Simulation summary

RPBE gives diffusion of Mg atoms along the Σ5 (210) symmetric tilt grain boundary ([001] tilt axis) in bcc Mo (remark: the same calculation in r2SCAN missed its lab check; may depend on the cell's width) an activation energy including any defect formation (along [001]) of 2.64 eV, an activation energy including any defect formation (along [1-20]) of 3.05 eV, an activation energy in the easiest direction minus the bulk's of -1.22 eV and an activation energy in the easiest direction minus the bulk's, plus the segregation energy of -1.81 eV.

ωB97M-V/SMD//B3LYP-D4 gives the third transition state in the aqueous cleavage of the Nb-N bond of NbO(OH)2-NHNbO(OH)2 (a cluster model of the oxidised surface of a nitride of Nb) by HF (3 further explicit waters, etchant at 1 mol/L, a path on which the metal first binds the new group; at this point: Nb-N breaks and H transfer) a Nb-N Wiberg bond order (bond to the leaving group) of 0.08, an intrinsic atomic orbital charge on the central Nb of 1.87 e and an intrinsic atomic orbital charge on the leaving N of -0.91 e.